Computed values

Q: What does vdW-DF2 give for the (100) surface of VAlO3 in P21/m (14.7 Å film) (remark: not the ground state; doubtful: it includes the strain energy of another functional's geometry)?
A: The surface energy is 1.49 J/m^2.

Task: estimate the PET-OMAD-S (machine-learned potential) result for a Cl dopant on a S site (Cl_{S}) in BaCu3S3 in R-3 (on 1 of 12 sublattice sites).
Answer: substitutional energy -0.75 eV

Task: estimate the DFT-LDA result for a 2D sheet of SiSe2 in P-4m2 (layer count 3).
Answer: conduction band minimum below the vacuum level 3.68 eV

Task: estimate the GGA-PBEsol result for InAlPAs in Pmn2_1.
Answer: average volume per atom 24.1 Å^3/atom

Task: estimate the GGA-PBEsol result for a thin (001)-oriented layer of GeTe2 (approximately 12 Å thick, with Se on the outermost Te sites).
Answer: average nearest-neighbor distance 2.539 Å, vertical height h between the lowest and highest atoms 9.295 Å and nearest-neighbour distance from a substitution site to the rest of the slab 2.385 Å

Q: What does r²SCAN+rVV10 give for a sheet of YTeBr in Pmmn (2 layers)?
A: The valence band maximum below the vacuum level is 5.74 eV.

Q: What does GGA-PBEsol give for a Mo dopant on a Mn site (Mo_{Mn}) in MnNi6Ga in P4/mmm (on 1 of 4 sublattice sites)?
A: The unit cell dimension a is 3.532 Å, the lattice parameter c is 7.018 Å, the avg. dopant–NN distance (12 neighbors) is 2.490 Å and the relative change in volume per atom is 0.823 %.

Task: estimate the vdW-DF2 result for a (001)-oriented surface of Sc6Ru5Ag in Immm (20.2 Å thick layer) (remark: doubtful: it includes the strain energy of another functional's geometry).
Answer: surface energy 1.64 J/m^2